Computed values

Ti<sub>2</sub>HfNi (P4/mmm)
functional: GGA-PBEsol
direction-averaged resistivity scaling figure of merit (ρ<sub>0λ</sub>): 11.53 10⁻¹⁶ Ω m²
in-plane ρλ product: 11.34 10⁻¹⁶ Ω m²
c-axis resistivity scaling figure of merit (ρ<sub>0λ</sub>): 11.92 10⁻¹⁶ Ω m²
Poisson's ratio (Voigt–Reuss–Hill average): 0.305
longitudinal sound velocity v<sub>l</sub> (polycrystalline): 4.997 km/s
aggregate shear-wave velocity V<sub>S</sub>: 2.648 km/s

Ta<sub>5</sub>NbN<sub>6</sub> (P-6)
functional: HSE
remark: doubtful: it includes the strain energy of another functional's geometry
ΔH<sub>f</sub>: -1.30 eV/atom

In2Ga2AlP5 (I-4m2)
functional: r2SCAN+rVV10
cell volume per atom: 22.2 Å³/atom

CsLiZnF<sub>6</sub> (P312)
functional: PBEsol+D3(BJ)
cell volume per atom: 15.5 Å³/atom

Ca2TeF2 (I4/mmm)
functional: MS2
remark: doubtful: it includes the strain energy of another functional's geometry
ΔH<sub>f</sub>: -3.05 eV/atom

Ag<sub>3</sub>NbSe<sub>3</sub>Te (R3m)
functional: WC
cell volume per atom: 28.9 Å³/atom

ZrMo<sub>4</sub>VN<sub>6</sub> (R3)
functional: HISS
cell volume per atom: 9.8 Å³/atom

AgAlSnS<sub>4</sub> (I-4)
functional: HSE
calculated smallest direct gap: 2.925 eV